Calculated properties

Formula  Case  Theory  Remark  log10[uptake rate on Ru(0001) / uptake rate on HfO2] at 150 °C
Ru(0001) (clean) vs. a-HfO2 (6.7 OH nm⁻²)  initial uptake of (cyclopentadienyl)tris(dimethylamido)hafnium after the inhibitor trimethoxy(propyl)silane (100 Pa; a layer with a one-molecule gap in each cell wherever it stays), at 10 Pa precursor  transition-state theory on optB88-vdW//r2SCAN+rVV10 (no better than guessing on published processes)  r2SCAN+rVV10 missed its lab check on sticking probabilities; first steps on ideal surfaces, not a film's selectivity; one patch of a glass that a learned potential made; this approach missed its lab check on selectivity; uptake on Ru(0001) may be too high  12.5